{"compound": "cubic Co1 Fe1 Ru1 Si1", "space_group": "F-43m, no. 216", "method": "MACE-MPA-0 (machine-learned potential)", "longitudinal sound velocity v_l (polycrystalline) [km/s]": 6.704, "transverse wave speed c_T in a polycrystalline solid [km/s]": 3.456, "θ_D from elastic constants [K]": 500.9}